Calculated properties

[DFT-r2SCAN] Mg at the Σ5 (310)[001] symmetric tilt grain boundary in fcc Al, substituting for Al, 0.99 solute atoms per nm²: shortest Mg-Al contact = 2.94 Å, GB expansion along the plane normal, referenced to the clean GB = 0.02 Å
[optB86b-vdW on r2SCAN geometries] W (Pm-3n), Sc on W's site, the lowest of the inequivalent sites (remark: not checked against measurements): solution energy of Sc relative to bulk Sc = 0.50 eV
[DFT-r2SCAN] vanadium aluminium carbide (V2AlC) (P63/mmc), V_Al–O complex, O with 2 Al and 2 V neighbors: lowest of the three local vibrational mode energies of O (host atoms fixed) = 48 meV, second-lowest of the three local vibrational mode energies of O (host atoms fixed) = 49 meV, highest O vibrational frequency ħω in the rigid-lattice approximation = 72 meV
[r2SCAN+rVV10] polar o-Hf0.5Zr0.5O2 with 12.5% of the cations replaced by Ti, (111) film under +2% biaxial strain, one quasirandom Hf14Zr14Ti4O64 supercell, lowest of the unconstrained polarization-reversal paths found, 32 f.u. reversed (remark: not checked against measurements): barrier height for polarization switching = 25.3 meV per formula unit
[RPBE] single Sn atom adsorbed on Mo(211) (remark: the same calculation in r2SCAN+rVV10 missed its lab check on metal adatoms): adatom adsorption energy E_ads (gas-phase atom as zero, negative if bound) = -4.377 eV
[ωB97M-V/C-PCM//B3LYP-D4] aqueous cleavage of the Si-B bond of SiH2(OH)-BH3⁻ (a cluster model of boron-doped silicon) by F⁻ with NH4⁺, 1 M pre-complexed etchant, +3 explicit H2O, direct reaction, no adduct formed (remark: this method missed its lab check; the change with temperature is unreliable): lg(k/s⁻¹) per bond from Eyring theory at 80 °C and c(preassociated etchant) = 1 mol/L = -6.1
[r2SCAN ΔSCF] amorphous indium zinc oxide with an atomic In:Zn ratio of 1:3, In atom (neighbours O at 2.11, 2.12, 2.13, 2.17 and 2.23 Å; nearest metal In at 3.15 Å; 3.25 Å from the defect) at interstitial H (charge +1; as a hydroxyl; nearest metals Zn at 2.3 Å, Zn at 2.4 Å, In at 2.7 Å, Zn at 2.9 Å and Zn at 3.2 Å) (remark: not checked against measurements; a learned potential made the glass; includes a lasting rearrangement of the glass; without the cell's charged background, about 0.2 eV higher per unit of positive charge): In 3d core-level shift (CLS) from the mean In binding energy in the pristine film = 0.03 eV
[RPBE] one adsorbed silver atom at a step with a triangular microfacet (B type) on the (0001) surface of zinc (remark: the same calculation in r2SCAN+rVV10 missed its lab check on barriers): hopping activation energy on the upper side of the step, on the terrace = 0.018 eV, step-edge diffusion barrier (hopping along the step's foot) = 0.260 eV, E_hop for descent over the step (from the upper edge) = 0.029 eV, ES barrier for descent by hopping, E_saddle(step) − E_saddle(terrace) = -0.117 eV, downhill exchange barrier at the step, from the upper edge = 0.029 eV, ESB for descent by exchange (descent transition state relative to terrace transition state) = -0.117 eV
[rev-vdW-DF2] dissociation of adsorbed Ni(C2H5)Cl into Ni(C2H4)Cl* and H* on Al-terminated Ni2Al3(10-11) (remark: this method puts whole depositions too far uphill; a bond is so stretched that an adsorbate may be little more than its pieces): ΔE_rxn (species adsorbed separately) = -0.12 eV
[LAK ΔSCF on r2SCAN geometries] amorphous gallium zinc oxide with an atomic Ga:Zn ratio of 2:1, Ga atom (neighbours O at 1.80, 1.84, 1.87 and 1.88 Å; nearest metal Ga at 2.93 Å; 2.28 Å from the defect) at interstitial H (charge +1; as a hydroxyl; nearest metals Ga at 2.3 Å, Ga at 2.4 Å, Ga at 2.6 Å, Ga at 3.3 Å and Ga at 3.3 Å) (remark: not checked against measurements; a learned potential made the glass; without the cell's charged background, about 0.2 eV higher per unit of positive charge): Ga 2p core-level shift (CLS) from the mean Ga binding energy in the pristine film = 0.08 eV
[DD-r2SCAN] cadmium(II) telluride (CdTe), I at the Te position, most stable configuration of each charge state (remark: not checked against measurements): elastic dipole P at charge +1, Fermi level at the valence band maximum, with Pij = P δij (positive for expansion of the host) = 3.7 eV
[DFT-r2SCAN] B migration in bulk Rh (remark: this method missed its lab check): E_mig (interstitial B) = 2.17 eV
[HSE06 on r2SCAN+rVV10 geometries] layered hexagonal Al0.75Sc0.25N alloyed with Zn and Ti (8.33% and 8.33% of the cation sublattice, respectively), flat layers imposed, relaxed lattice parameters and positions (zero stress), one Al28Sc12Ti4Zn4N48 SQS, no configurational averaging (remark: not checked against measurements): total energy relative to the wurtzite structure = 73.6 meV per formula unit
[LAK on r2SCAN geometries] amorphous InGaZnO4 (a-InGaZnO4), nearest metal to an H on metal at interstitial H (charge -1) (remark: such values missed their lab check, which had only other elements; a learned potential made the glass; some sites include a lasting rearrangement of the glass; most sites probably have a lower form): unsigned ¹¹⁵In QCC (C_Q), avg. of 17 In sites = 227 MHz, ¹¹⁵In C_Q magnitude (min. of 17 In sites) = 111 MHz, largest ¹¹⁵In NMR quadrupolar coupling magnitude C_Q among 17 sites where the atom in question is indium = 415 MHz, 1σ scatter of absolute ¹¹⁵In C_Q values over 17 sites occupied by In = 87 MHz, site-averaged ¹¹⁵In quadrupolar coupling magnitude abs(C_Q) over 9 sites bonded to 4 O and 1 H = 254 MHz
[LDA on rescaled PBEsol geometries] iridium (Ir) (Fm-3m), (320) surface, non-reconstructed, misoriented from the (110) plane (remark: not checked against measurements): vacuum work function = 5.3 eV; vs expt.: Ir (fcc (A1), Fm-3m): work function 5.4 eV
[r2SCAN+rVV10] regular Al-O bond near the interface of Al2O3-covered In0.5Ga0.5As(001) (As-terminated), 1.0 Å into the amorphous Al2O3 from interface 1, the upper As-terminated (001) face of In0.5Ga0.5As against Al2O3, total charge 0, reaction: Al-O + NH3 → Al-NH2 + H-O (remark: one path at one site in one model; the bonds that change differ from those named; an end point may not be fully relaxed; the products have a lower arrangement; not checked against measurements): activation energy of the reverse reaction = 0.43 eV, energy difference between final and initial states, E_f − Ei = 2.39 eV